Calculated properties

| crystal | case | method | remark | TS energy vs. gas-phase reactant [eV] |
|---|---|---|---|---|
| CH₃OH(a) → CH₂OH(a) + H(a) on the Mo(110) surface with a preadsorbed oxygen density of 10.7 atoms/nm² | simulation cell of 1.12 nm² in the surface plane | RPBE//rev-vdW-DF2 | the layer has a lower arrangement that the search missed; any barrier to entering the layer is left out | 1.12 |
| reaction Ru(PhEt)(chd)* → Ru(chd)* + PhEt* on Ru(10-15) precovered with 5.9 O per nm² | 1.69 nm² cell, PhEt: ethylbenzene, chd: 1,3-cyclohexadiene | optB88-vdW//rev-vdW-DF2 | the same calculation in rev-vdW-DF2 missed its lab check on clean surfaces' barriers; the layer rearranges into a higher form than its reference, and a lower one may exist; the search may have missed a lower arrangement of the layer; the top lies below the separated reactants or products | -3.43 |